First-principles data

| formula | system | method | remark | calculated electronic band gap (counting any defect levels) [eV] |
|---|---|---|---|---|
| wz-Al0.67Sc0.33N with a cation-site La concentration of 16.7% | (0001) film, in-plane biaxial strain +1%, a single quasi-random Al24Sc16La8N48 configuration | GGA-PBEsol | the same calculation in HSE06 missed its lab check | 2.06 |